Formula & Symmetry & Method & Bulk over shear modulus & Longitudinal sound speed [km/s] & Transverse sound speed [km/s] & Mean sound speed [km/s] & Debye temperature [K] & Minimum lattice thermal conductivity [W/(m K)] \\
\hline
Cs4CaNi3F12 & R-3m & r²SCAN+U & 2.03 & 4.22 & 2.30 & 2.57 & 298 & 0.75 \\